Calculated properties

At the DFT-r2SCAN level, an O atom (bonded to 1 In and 2 Ga; 3.21 Å from the defect) at an O vacancy holding two H (charge 0; as two H on metals; the missing O was bonded to 1 In and 3 Zn; nearest metals Zn at 1.8 Å, In at 1.9 Å, Zn at 2.0 Å, Zn at 3.2 Å and Zn at 3.2 Å) in underdense amorphous InGaZnO4 of density 4.75 g/cm³ (remark: not checked against measurements; a learned potential made the glass; includes a lasting rearrangement of the glass; with the core hole its sign may differ) shows an initial-state O 1s binding energy relative to the average for oxygen in the defect-free film of 0.44 eV and an initial-state oxygen 1s core-electron binding energy minus that of the same atom without the defect of 0.10 eV.
At the DFT-r2SCAN level, an O atom (bonded to 3 Ga; 2.64 Å from the defect) at interstitial H (charge +1; as a hydroxyl; nearest metals Zn at 2.3 Å, Ga at 2.3 Å, Zn at 2.8 Å, Ga at 2.9 Å and Ga at 3.0 Å) in amorphous In-Ga-Zn oxide (In:Ga:Zn = 1:3:2) (remark: not checked against measurements; a learned potential made the glass; includes a lasting rearrangement of the glass; without the cell's charged background, about 0.2 eV higher per unit of positive charge; with the core hole its sign may differ) shows an initial-state O 1s binding energy relative to the average for oxygen in the defect-free film of -0.51 eV and an initial-state oxygen 1s core-electron binding energy minus that of the same atom without the defect of -0.01 eV.
At the DFT-r2SCAN level, an O atom (bonded to 2 In and 1 Ga; 3.45 Å from the defect) at an O vacancy with two H 2.2 and 4.7 Å away (charge +2; as one H on metal and a hydroxyl; the missing O was bonded to 2 In, 1 Ga and 1 Zn; the metals nearest to the vacant site are Zn at 2.0 Å, Ga at 2.1 Å, In at 2.5 Å, In at 2.9 Å and Ga at 3.2 Å) in amorphous In-Ga-Zn-O (In:Ga:Zn = 1:2:1) (remark: not checked against measurements; a learned potential made the glass; without the cell's charged background, about 0.2 eV higher per unit of positive charge; with the core hole its sign may differ) shows an initial-state O 1s binding energy relative to the average for oxygen in the defect-free film of 0.36 eV and an initial-state oxygen 1s core-electron binding energy minus that of the same atom without the defect of 0.39 eV.
At the DFT-r2SCAN level, an O atom (bonded to 2 Ga and 2 Zn; 2.93 Å from the defect) at an O vacancy holding two H (charge +2; as one H on metal and a hydroxyl; the missing O was bonded to 3 Ga; nearest metals Ga at 1.8 Å, Ga at 1.8 Å, Ga at 2.5 Å, Ga at 3.3 Å and Ga at 3.4 Å) in Ga-Zn-O in the amorphous phase (Ga:Zn at. ratio 5:1) (remark: not checked against measurements; a learned potential made the glass; without the cell's charged background, about 0.2 eV higher per unit of positive charge; with the core hole its sign may differ) shows an initial-state O 1s binding energy relative to the average for oxygen in the defect-free film of 0.42 eV and an initial-state oxygen 1s core-electron binding energy minus that of the same atom without the defect of 0.18 eV.
At the DFT-r2SCAN level, an O atom (bonded to 1 In and 2 Ga; 3.69 Å from the defect) at interstitial H (charge +1; as a hydroxyl; nearest metals Ga at 2.6 Å, Ga at 2.6 Å, Ga at 2.7 Å, Ga at 3.1 Å and In at 3.3 Å) in In-Ga-O in the amorphous phase (In:Ga at. ratio 1:2) (remark: not checked against measurements; a learned potential made the glass; includes a lasting rearrangement of the glass; without the cell's charged background, about 0.2 eV higher per unit of positive charge; with the core hole its sign may differ) shows an initial-state O 1s binding energy relative to the average for oxygen in the defect-free film of 0.29 eV and an initial-state oxygen 1s core-electron binding energy minus that of the same atom without the defect of 0.14 eV.
At the DFT-r2SCAN level, an O atom (bonded to 3 In; 2.96 Å from the defect) at an O vacancy holding one H (charge +1; as H on metal; the missing O was bonded to 3 In and 1 Ga; nearest metals Ga at 1.9 Å, In at 2.3 Å, In at 2.5 Å, In at 2.8 Å and In at 3.5 Å) in amorphous In-Ga-Zn-O (In:Ga:Zn = 10:1:1) (remark: not checked against measurements; a learned potential made the glass; without the cell's charged background, about 0.2 eV higher per unit of positive charge; with the core hole its sign may differ) shows an initial-state O 1s binding energy relative to the average for oxygen in the defect-free film of 0.25 eV and an initial-state oxygen 1s core-electron binding energy minus that of the same atom without the defect of 0.16 eV.
At the DFT-r2SCAN level, an O atom (bonded to 2 In and 1 Ga; 3.62 Å from the defect) at interstitial H (charge -1; as a hydroxyl; nearest metals Ga at 2.4 Å, In at 2.7 Å, Ga at 2.8 Å, Ga at 3.0 Å and Ga at 3.0 Å) in amorphous In-Ga-Zn oxide (In:Ga:Zn = 3:2:1) (remark: not checked against measurements; a learned potential made the glass; metals trap two of the electrons, and in HSE06 such forms are almost never as stable as charge +1; without the cell's charged background, about 0.2 eV higher per unit of positive charge; with the core hole its sign may differ) shows an initial-state O 1s binding energy relative to the average for oxygen in the defect-free film of -0.79 eV and an initial-state oxygen 1s core-electron binding energy minus that of the same atom without the defect of -0.03 eV.
At the DFT-r2SCAN level, an O atom (bonded to 2 In and 2 Zn; 3.16 Å from the defect) at interstitial H (charge +1; as a hydroxyl; nearest metals Zn at 2.5 Å, In at 2.5 Å, In at 2.8 Å, In at 2.9 Å and Ga at 2.9 Å) in amorphous In-Ga-Zn-O (In:Ga:Zn = 3:1:2) (remark: not checked against measurements; a learned potential made the glass; without the cell's charged background, about 0.2 eV higher per unit of positive charge; with the core hole its sign may differ) shows an initial-state O 1s binding energy relative to the average for oxygen in the defect-free film of 0.13 eV and an initial-state oxygen 1s core-electron binding energy minus that of the same atom without the defect of -0.01 eV.
According to DFT-r2SCAN, an O atom (of a hydroxyl; neighbours Ga at 1.84 Å (which has 4 O), In at 2.15 Å (6 O); H at 0.987 Å; 0.99 Å from the defect) at interstitial H (charge +1; as a hydroxyl; nearest metals Ga at 2.2 Å, Ga at 2.5 Å, In at 2.6 Å, Ga at 2.8 Å and Ga at 3.0 Å) in In-Ga-O in the amorphous phase (In:Ga at. ratio 1:5) (remark: not checked against measurements; a learned potential made the glass; without the cell's charged background, about 0.2 eV higher per unit of positive charge; with the core hole its sign may differ) has an initial-state O 1s binding energy relative to the average for oxygen in the defect-free film of 0.78 eV and an initial-state oxygen 1s core-electron binding energy minus that of the same atom without the defect of 1.20 eV.
According to DFT-r2SCAN, an O atom (bonded to 1 Ga and 3 Zn; 2.91 Å from the defect) (the higher in shift of 2 such) at interstitial H (charge -1; as a hydroxyl; nearest metals Ga at 2.2 Å, Ga at 2.5 Å, Zn at 2.6 Å, Zn at 2.6 Å and Zn at 2.9 Å) in Ga-Zn-O in the amorphous phase (Ga:Zn at. ratio 1:5) (remark: not checked against measurements; a learned potential made the glass; it may ionize in a larger cell; metals trap two of the electrons, and in HSE06 such forms are almost never as stable as charge +1; without the cell's charged background, about 0.2 eV higher per unit of positive charge; with the core hole its sign may differ) has an initial-state O 1s binding energy relative to the average for oxygen in the defect-free film of 0.31 eV and an initial-state oxygen 1s core-electron binding energy minus that of the same atom without the defect of -0.30 eV.
According to DFT-r2SCAN, an O atom (bonded to 2 In and 1 Ga; 3.83 Å from the defect) at interstitial H (charge +1; as a hydroxyl; nearest metals Ga at 2.4 Å, Zn at 2.4 Å, Ga at 2.9 Å, Zn at 3.0 Å and In at 3.3 Å) in amorphous In-Ga-Zn-O (In:Ga:Zn = 2:1:2) (remark: not checked against measurements; a learned potential made the glass; without the cell's charged background, about 0.2 eV higher per unit of positive charge; with the core hole its sign may differ) has an initial-state O 1s binding energy relative to the average for oxygen in the defect-free film of 0.68 eV and an initial-state oxygen 1s core-electron binding energy minus that of the same atom without the defect of 0.16 eV.
According to DFT-r2SCAN, an O atom (bonded to 2 In and 1 Ga; 2.87 Å from the defect) at an O vacancy (charge +2; the missing O was bonded to 2 In and 1 Ga; nearest metals In at 2.3 Å, In at 2.4 Å, Ga at 3.3 Å, In at 3.4 Å and In at 3.6 Å) in In-Ga-O in the amorphous phase (In:Ga at. ratio 1:1) (remark: not checked against measurements; a learned potential made the glass; without the cell's charged background, about 0.2 eV higher per unit of positive charge; with the core hole its sign may differ) has an initial-state O 1s binding energy relative to the average for oxygen in the defect-free film of 0.12 eV and an initial-state oxygen 1s core-electron binding energy minus that of the same atom without the defect of 0.30 eV.